Calculations on a neutral F vacancy in rubidium hexafluorostannate (Rb2SnF6) in P-3, No. 147 (27-atom cell, μi = μi(pure element)) with DFT (PBE) yield a ΔEf of 4.51 eV.